Simulation summary

Be2LiBO4 (I-42m, tetragonal) | HSE06 hybrid DFT | computed band gap Eg 8.62 eV
V2Ag5O8 (P1, triclinic) | r2SCAN meta-GGA | theoretical density 5.68 g/cm³ | E_hull (compound itself excluded from the hull) 35 meV/atom | E_coh 4.38 eV/atom
Ti8ScO6 (P2/c, monoclinic) | r2SCAN meta-GGA | theoretical density 4.73 g/cm³ | E_hull (compound itself excluded from the hull) 38 meV/atom | E_coh 6.27 eV/atom | density of states at the Fermi level 0.25 per eV per atom
Ni2V2O7 (P21/c) | HSE06 hybrid DFT | computed Eg (direct) 3.69 eV
ScLi2O2F (P-3m1, trigonal) | r2SCAN meta-GGA | modulus of elasticity in shear 62 GPa | modulus of elasticity 153 GPa
NbIrTi6Hf16O48 (Cmmm, orthorhombic) | r²SCANh | bandgap calculated with spin–orbit coupling (SOC) 1.90 eV | theoretical density 8.17 g/cm³ | E_hull (compound itself excluded from the hull) 61 meV/atom
AlDyO3 perovskite | DFT (PBEsol) | f → unoccupied band transition energy within Hubbard-I 6.4 eV
Ba24Ir(BO3)8P7 (P-3m1) | r2SCAN meta-GGA | formation energy per atom -2.45 eV/atom